Computed values

DFT-r2SCAN gives SrRhSi2(10-1) surface (P21/m, no. 11) (terminated by Sr over Rh) a specific surface energy of 1.09 J/m^2.

r2SCAN+rVV10 gives V2P4S13(001) surface (P-1, no. 2) (terminated by P over S and 2 S) a specific surface energy of 0.40 J/m^2.

DFT-r2SCAN predicts that Ca2Ru2O7(010) surface (Ima2, no. 46) (terminated by a half-occupied layer of O over a half-occupied layer of Ca2Ru2, a half-occupied layer of O and O) has a specific surface energy of 1.29 J/m^2.

DFT-r2SCAN gives La3AgSnS7(11-20) surface (P63, no. 173) (terminated by a half-occupied layer of Ag2Sn2S2 over 2 S) a specific surface energy of 0.81 J/m^2.

DFT-r2SCAN predicts that Y3Cu2(010) surface (Cmmm, no. 65) (terminated by a half-occupied layer of Y over Y and Cu) has a specific surface energy of 1.18 J/m^2.

r2SCAN+U predicts that trirutile LiFe2F6(100) surface (P42nm, no. 102) (terminated by 3 F over LiFe2) has a specific surface energy of 0.70 J/m^2.

DFT-r2SCAN predicts that Mn3Pd7(001) surface (C2/m, no. 12) (terminated by a half-occupied layer of Mn over Pd and Pd) has a specific surface energy of 1.79 J/m^2.

DFT-r2SCAN predicts that Cd2BeO3(310) surface (Cmc21, no. 36) (terminated by O over Cd) has a specific surface energy of 0.92 J/m^2.

DFT-r2SCAN gives Ti3AuAl2(010) surface (Cmmm, no. 65) (terminated by Ti over Al) a specific surface energy of 1.80 J/m^2.

DFT-r2SCAN gives L12 TiIr3(110) surface (Pm-3m, no. 221) (terminated by a half-occupied layer of Ir over TiIr) a specific surface energy of 3.01 J/m^2.

DFT-r2SCAN gives Y3Au(001) surface (Pnma, no. 62) (terminated by Au over Y) a specific surface energy of 1.19 J/m^2.

DFT-r2SCAN predicts that the (110) surface of BaNpO2(PO4)·H2O (P21/c) (ending in OH (out of BaO2PH) over H, H (out of NpO3H), O, OH (out of O2H), O (out of BaO), BaO (out of BaO3H), NpO3 (out of NpO3H), Np, P, BaOP (out of BaO2PH) and O) has a specific surface energy of 0.59 J/m^2.

DFT-r2SCAN gives the (14-50) surface of Gd3YO6 (R-3) (ending in O (out of GdO) over O, Gd (out of GdO) and Gd4Y2O8) a specific surface energy of 1.39 J/m^2.

DFT-r2SCAN gives LaZn2Al2(101) surface (I4/mmm, no. 139) (terminated by a half-occupied layer of La over Al) a specific surface energy of 1.42 J/m^2.

DFT-r2SCAN predicts that CaPd2F11(112) surface (I4/mcm, no. 140) (terminated by F over 2 F, 2 F and Pd) (remark: The work function lies outside the usual range, so it may be wrong) has a specific surface energy of 0.20 J/m^2.

DFT-r2SCAN gives WMn2B4(112) surface (Immm, no. 71) (terminated by B over MnB) a specific surface energy of 1.89 J/m^2.